| compound | case | theory | remark | result |
|---|---|---|---|---|
| CHCCHC* → CCHCC* + H* on Ir(100) | - | harmonic transition-state theory on optB88-vdW//rev-vdW-DF2 | the same calculation in rev-vdW-DF2 missed its lab check on barriers | decadic logarithm of the forward rate coefficient in s⁻¹ at 200 °C 2.9; decadic logarithm of the forward rate coefficient in s⁻¹ at 300 °C 4.7; decadic logarithm of the forward rate coefficient in s⁻¹ at 400 °C 6.0; log10 of the reverse rate constant in s⁻¹ at 300 °C, per site at unit coverages 6.9 |
| the reaction MoOBr3* → MoBr3* + O* on Si-terminated hexagonal MoSi2(10-11) | - | harmonic transition-state theory on rev-vdW-DF2 | this method missed its lab check on barriers; the surface itself rearranges; further bonds break past the saddle | decadic logarithm of the forward rate coefficient in s⁻¹ at 200 °C 3.6; decadic logarithm of the forward rate coefficient in s⁻¹ at 300 °C 5.2; decadic logarithm of the forward rate coefficient in s⁻¹ at 400 °C 6.4; log10 of the reverse rate constant in s⁻¹ at 300 °C, per site at unit coverages 4.6 |
| reaction RhCp(CO)2* → RhCp(CO)* + CO* on Rh(211) precovered with 7.9 O per nm² | A = 1.78 nm² | harmonic transition-state theory on rev-vdW-DF2 | this method missed its lab check on clean surfaces' barriers; the layer rearranges into a higher form than its reference, and a lower one may exist; an adsorbate's ring lies on the surface, and has nearly left its metal; the barrier may be too high, as the path starts above the reactants' lowest state; may be too fast, as any rise to the separated fragments isn't counted | decadic logarithm of the forward rate coefficient in s⁻¹ at 200 °C 7.5; decadic logarithm of the forward rate coefficient in s⁻¹ at 300 °C 8.4; decadic logarithm of the forward rate coefficient in s⁻¹ at 400 °C 9.1 |
| reaction Ru(C2H5)Cp(CO)2* → Ru(C2H5)Cp(CO)* + CO* on Ru(10-15) precovered with 4.1 C2H5 per nm² | A = 1.69 nm² | harmonic transition-state theory on rev-vdW-DF2 | this method missed its lab check on clean surfaces' barriers; may be too fast, as any rise to the separated fragments isn't counted | decadic logarithm of the forward rate coefficient in s⁻¹ at 200 °C 10.6; decadic logarithm of the forward rate coefficient in s⁻¹ at 300 °C 11.0; decadic logarithm of the forward rate coefficient in s⁻¹ at 400 °C 11.4 |
| reaction Ni(CH2CHCH2)(Cp)* + H* → Ni(CH2CHCH2)* + CpH* on Al/Ni-terminated NiAl(110) precovered with 10.7 H per nm² | A = 0.94 nm² | harmonic transition-state theory on rev-vdW-DF2 | this method missed its lab check on clean surfaces' barriers; the layer rearranges into a higher form than its reference, and a lower one may exist; the path may rise further; only an estimate, as no saddle converged; may be too fast, as any rise to the separated fragments isn't counted | lg(k_f/s⁻¹) at 200 °C, site-normalised, unit coverages -0.6; lg(k_f/s⁻¹) at 300 °C, site-normalised, unit coverages 1.7; lg(k_f/s⁻¹) at 400 °C, site-normalised, unit coverages 3.3 |
| the reaction CHCN* → CH* + CN* on Co/Si-terminated CoSi2(110) | - | harmonic transition-state theory on RPBE//rev-vdW-DF2 | the barrier may be too low, as DFT didn't follow the whole path | decadic logarithm of the forward rate coefficient in s⁻¹ at 200 °C 0.6; decadic logarithm of the forward rate coefficient in s⁻¹ at 300 °C 2.7; decadic logarithm of the forward rate coefficient in s⁻¹ at 400 °C 4.2; log10 of the reverse rate constant in s⁻¹ at 300 °C, per site at unit coverages 4.6 |
| surface reaction Mo((CH3)3CN)2(N(CH3)2)2* -> Mo((CH3)3CN)(N(CH3)2)2* + (CH3)3CN* on NH/Mo(321) at 9.0 NH per nm² | A = 1.67 nm² | harmonic transition-state theory on r2SCAN+rVV10//rev-vdW-DF2 | the same calculation in rev-vdW-DF2 missed its lab check on clean surfaces' barriers; the layer rearranges into a higher form than its reference, and a lower one may exist; it may split as it lands; the barrier may be far too high, as the path may not begin at the reactant's lowest pose; the search may have missed a lower arrangement of the layer; DFT didn't follow the whole path; may be too fast, as any rise to the separated fragments isn't counted | decadic logarithm of the forward rate coefficient in s⁻¹ at 200 °C -13.2; decadic logarithm of the forward rate coefficient in s⁻¹ at 300 °C -8.8; decadic logarithm of the forward rate coefficient in s⁻¹ at 400 °C -5.6 |
| CH2CHCHC* → CHCHCHC* + H* on Pt(111) | - | harmonic transition-state theory on rev-vdW-DF2 | this method missed its lab check on barriers | decadic logarithm of the forward rate coefficient in s⁻¹ at 200 °C 5.9; decadic logarithm of the forward rate coefficient in s⁻¹ at 300 °C 7.3; decadic logarithm of the forward rate coefficient in s⁻¹ at 400 °C 8.3; log10 of the reverse rate constant in s⁻¹ at 300 °C, per site at unit coverages 7.6 |
| CH3CCH2* → CH2CCH2* + H* on Hf/N-terminated HfN(100) | - | harmonic transition-state theory on RPBE//rev-vdW-DF2 | - | decadic logarithm of the forward rate coefficient in s⁻¹ at 200 °C 2.8; decadic logarithm of the forward rate coefficient in s⁻¹ at 300 °C 4.4; decadic logarithm of the forward rate coefficient in s⁻¹ at 400 °C 5.5; log10 of the reverse rate constant in s⁻¹ at 300 °C, per site at unit coverages 2.8 |
| the reaction H2* + I* → HI* + H* on Al-terminated θ-CuAl2(001) precovered with 6.8 I per nm² | 1.46 nm² cell | harmonic transition-state theory on r2SCAN+rVV10//rev-vdW-DF2 | the same calculation in rev-vdW-DF2 missed its lab check on clean surfaces' barriers; the surface itself rearranges; the path may rise further; only an estimate, as no saddle converged | lg(k_f/s⁻¹) at 200 °C, site-normalised, unit coverages 3.9; lg(k_f/s⁻¹) at 300 °C, site-normalised, unit coverages 5.0; lg(k_f/s⁻¹) at 400 °C, site-normalised, unit coverages 5.7; log10 of the reverse rate constant in s⁻¹ at 300 °C, per site at unit coverages 6.1 |
| reaction Ti(CH3)2(NH3)Cp2* → Ti(CH3)2Cp2* + NH3* on N/Ti-terminated TiN(100) | - | harmonic transition-state theory on rev-vdW-DF2 | this method missed its lab check on barriers | decadic logarithm of the forward rate coefficient in s⁻¹ at 200 °C 6.0; decadic logarithm of the forward rate coefficient in s⁻¹ at 300 °C 7.2; decadic logarithm of the forward rate coefficient in s⁻¹ at 400 °C 8.0; log10 of the reverse rate constant in s⁻¹ at 300 °C, per site at unit coverages 0.0 |